Simulation summary

tantalum cluster (n = 5) on a monolayer MoS2 support (no chemical reaction with the support) was studied in PBEsol (remark: the same calculation in r2SCAN+rVV10 missed its lab check; rests on an intact structure that is metastable against reacting with the surface), where its energy of the heaped or upright form less the flat-lying form equals -1.26 eV.
Within r2SCAN+rVV10, Au_2 on TiN(111):NH, with NH in all sites of the next N layer (no chemical reaction with the support) (remark: this method missed its lab check; an idealized termination) is found to have an energy of the heaped or upright form less the flat-lying form of -0.26 eV.
6-atom Al cluster on α-cristobalite SiO2(101) with 4.9 F per 100 Å² (no chemical reaction with the support) was studied in rev-vdW-DF2 (remark: the same calculation in r2SCAN+rVV10 missed its lab check; rests on an intact structure that is metastable against reacting with the surface; the flat form isn't level), where its energy of the heaped or upright form less the flat-lying form equals -0.77 eV.
Within HSE06+D3(BJ)//r2SCAN+rVV10, Sb_4 cluster on Si(111):H with each top-layer Si atom bonded to one H (no chemical reaction with the support) (remark: the same calculation in r2SCAN+rVV10 missed its lab check; the flat form isn't level) is found to have an energy of the heaped or upright form less the flat-lying form of -1.65 eV.